Computed values

With r2SCAN on r2SCAN+rVV10 geometries, we obtain for a surface Rh atom (bonded to 9 Rh, and to C of the adsorbate; 0.1 Å above the adsorbate-free surface's top heavy atom) beside reacted MgCp2 (split into C5H5Mg (on Rh) and C5H5 (on Rh)) on bare Rh(111) (coverage 1.01 per nm²) (remark: other products may be lower) a Bader charge of Rh (ground state) of 0.07 e and a Bader charge of Rh (with the core hole, counting its charge) of -0.06 e.